r²SCAN+rVV10 with HSE06 band edges gives monolayer PtTe$_{2}$ stacked on monolayer HfSSe (remark: unreliable, as it has next to no gap; this method failed a lab check: barrier for holes) a valence band offset of HfSSe with respect to PtTe$_{2}$ of -1.40 eV.

r²SCAN+rVV10 gives Fm-3m CaF2(111) on P63/mmc WSe2(0001) a work of separation of 0.250 J/m², a minimum interfacial distance of 3.07 angstrom and an interface dipole potential of 0.183 eV.

r2SCAN predicts that TcCoIn in I4mm has a G of 76 GPa and a Young modulus of 200 GPa.

r²SCAN+rVV10 with HSE06 band edges gives Pmc21 ScAlN2(110) [wurtzite (10-10)] on P21/c La2SiO5(100) a valence band offset of ScAlN$_{2}$ with respect to La$_{2}$SiO$_{5}$ of 1.56 eV and a conduction band offset of ScAlN$_{2}$ with respect to La$_{2}$SiO$_{5}$ of -0.474 eV.

r²SCAN+rVV10 gives W(110) [Im$\bar{3}$m] covered by MgPd(110) [Pm$\bar{3}$m] a work of separation of 3.93 J/m², a minimum interfacial distance of 2.74 angstrom and a work function of MgPd minus that of W of -0.752 eV.

r²SCAN+rVV10 with HSE06 band edges gives GaS(0001) [P6$_{3}$/mmc] on a BeSe(111)A [F$\bar{4}$3m] substrate a valence band offset of GaS with respect to BeSe of -1.36 eV and a conduction band offset of GaS with respect to BeSe of -2.42 eV.

r²SCAN+rVV10 predicts that CaF$_{2}$(111) [Fm$\bar{3}$m] covered by GaP(111)A [F$\bar{4}$3m], coincidence cell 3 has a work of separation of 0.706 J/m², a minimum interfacial distance of 2.15 angstrom and an interface dipole potential of 1.00 eV.

r²SCAN+rVV10 predicts that Ag(111) [Fm$\bar{3}$m] covered by Ta$_{5}$Si$_{3}$(101) [I4/mcm] has a work of separation of 2.59 J/m², a minimum interfacial distance of 2.61 angstrom and a work function of Ta$_{5}$Si$_{3}$ minus that of Ag of -0.320 eV.

r²SCAN+rVV10 gives SiO$_{2}$(10$\bar{1}$0) [P3$_{2}$21] covered by K$_{2}$S(110) [Fm$\bar{3}$m] a minimum interfacial distance of 2.04 angstrom.

r2SCAN gives a CuMo gate electrode on a-Al$_{2}$O$_{3}$ (remark: a learned potential made the glass) a Φ$_{m}$ of the separated electrode of 4.10 eV and an unrelaxed W$_{ad}$ of 1.51 J/m².

r²SCAN+rVV10 with HSE06 band edges gives InBi(102) [P4/nmm] on top of Bi$_{2}$MgO$_{6}$(101) [P4$_{2}$/mnm], coincidence cell 2 (remark: this method failed a lab check: a barrier's change between two metals on one substrate) a barrier height Φ$_{Bn}$ of -0.898 eV and a barrier height Φ$_{Bp}$ of 1.97 eV.

r²SCAN+rVV10 with HSE06 band edges gives Si(110) [Fd$\bar{3}$m] on an YSF(10$\bar{1}$0) [P6$_{3}$/mmc] substrate a valence band offset of Si with respect to YSF of 2.27 eV and a conduction band offset of Si with respect to YSF of -0.147 eV.

r²SCAN+rVV10 predicts that Si(111) [Fd$\bar{3}$m] covered by RbDyO$_{2}$(0001) [R$\bar{3}$m], coincidence cell 2 has a minimum interfacial distance of 3.88 angstrom.

r²SCAN+rVV10 gives Ca$_{2}$Si(011) [Pnma] covered by MnBi(10$\bar{1}$0) [P6$_{3}$/mmc] a minimum interfacial distance of 2.52 angstrom and an interface dipole potential of 1.97 eV.

r²SCAN+rVV10 predicts that InGaSb$_{2}$(100) [P$\bar{4}$m2] [zincblende (110)] covered by LaZn(110) [Pm$\bar{3}$m] has a minimum interfacial distance of 2.64 angstrom and an interface dipole potential of -1.24 eV.

r²SCAN+rVV10 with HSE06 band edges predicts that CaS(100) [Fm$\bar{3}$m] on a Sr$_{2}$Ta$_{2}$O$_{7}$(010) [Cmcm] substrate has a valence band offset of CaS with respect to Sr$_{2}$Ta$_{2}$O$_{7}$ of 1.87 eV and a conduction band offset of CaS with respect to Sr$_{2}$Ta$_{2}$O$_{7}$ of 0.911 eV.

r²SCAN+rVV10 predicts that Pnma BeAl2O4(101) on Pnma Sr2Sn(100) has a work of separation of 1.83 J/m², a minimum interfacial distance of 2.33 angstrom and an interface dipole potential of 0.377 eV.

r²SCAN+rVV10 with HSE06 band edges predicts that Pm-3m HfIr3(111) on Pna21 BeSiN2(100) (remark: this method failed a lab check: a barrier's change between two metals on one substrate) has a barrier height Φ$_{Bn}$ of 3.77 eV and a barrier height Φ$_{Bp}$ of 2.73 eV.

r²SCAN+rVV10 predicts that 2L-Nb$_{2}$CSe$_{2}$ (remark: this method failed a lab check: work of separation) has a work of separation of 0.379 J/m².

r²SCAN+rVV10 gives Fm-3m SnTe(100) on P-4m2 AlInAs2(100) [zincblende (110)] a work of separation of 0.543 J/m², a minimum interfacial distance of 2.64 angstrom and an interface dipole potential of -0.487 eV.

r²SCAN+rVV10 predicts that Pm-3m LiTl(110) on Fm-3m VN(100) has a work of separation of 1.13 J/m², a minimum interfacial distance of 2.04 angstrom and a work function of LiTl minus that of VN of -0.120 eV.

r²SCAN+rVV10 with HSE06 band edges gives Pnma NdRhO3(001) on P21/c Ba2Bi2O5(100) (remark: 4f levels left out) a valence band offset of NdRhO$_{3}$ with respect to Ba$_{2}$Bi$_{2}$O$_{5}$ of 0.0736 eV and a conduction band offset of NdRhO$_{3}$ with respect to Ba$_{2}$Bi$_{2}$O$_{5}$ of -0.393 eV.

r²SCAN+rVV10 gives InPO$_{4}$(011) [Cmcm] covered by AlGa$_{3}$N$_{4}$(010) [Cm] [wurtzite (11-20)] a work of separation of 1.20 J/m², a minimum interfacial distance of 1.83 angstrom and an interface dipole potential of -0.972 eV.

r²SCAN+rVV10 gives MgO$_{2}$H$_{2}$(0001) [P$\bar{3}$m1] covered by ZrSi$_{2}$(010) [Cmcm] (remark: this method failed a lab check: work of separation) a work of separation of 0.715 J/m².

r²SCAN+rVV10 predicts that ZnSb$_{2}$O$_{6}$(101) [P4$_{2}$/mnm] covered by NdHg(111) [Pm$\bar{3}$m] (remark: this method failed a lab check: work of separation) has a work of separation of 4.20 J/m².

r²SCAN+rVV10 predicts that SiC$_{2}$N$_{4}$(100) [Pn$\bar{3}$m] covered by YTaO$_{4}$(11$\bar{1}$) [P2/c] has a minimum interfacial distance of 1.63 angstrom and an interface dipole potential of -1.39 eV.

r²SCAN with HSE06 band edges predicts that a GdSi/SiGe(110) Schottky contact (remark: 4f levels left out) has a barrier height Φ$_{Bn}$ of 0.632 eV and a barrier height Φ$_{Bp}$ of 0.402 eV.

r²SCAN+rVV10 with HSE06 band edges gives Ti$_{3}$InN(110) [Pm$\bar{3}$m] on top of KLuS$_{2}$(10$\bar{1}$4) [R$\bar{3}$m] (remark: this method failed a lab check: a barrier's change between two metals on one substrate) a barrier height Φ$_{Bn}$ of 0.400 eV and a barrier height Φ$_{Bp}$ of 2.88 eV.

r²SCAN+rVV10 predicts that SnS$_{2}$(0001) [P$\bar{3}$m1] covered by Ta(110) [Im$\bar{3}$m] (remark: this method failed a lab check: work of separation) has a work of separation of 3.74 J/m².

r²SCAN+rVV10 with HSE06 band edges predicts that Pnma SrHfO3(001) on Pnma LaInO3(100) has a valence band offset of SrHfO$_{3}$ with respect to LaInO$_{3}$ of -0.326 eV and a conduction band offset of SrHfO$_{3}$ with respect to LaInO$_{3}$ of 1.07 eV.

r²SCAN+rVV10 gives BaSnO$_{3}$(110) [Pm$\bar{3}$m] covered by BaTiO$_{3}$(100) [P4mm], coincidence cell 3 a work of separation of 1.35 J/m², a minimum interfacial distance of 1.94 angstrom and an interface dipole potential of 0.342 eV.

r2SCAN gives Cd$_{2}$Ge$_{2}$As$_{3}$N(310) surface in C2 an E$_{surf}$ of 0.63 J/m².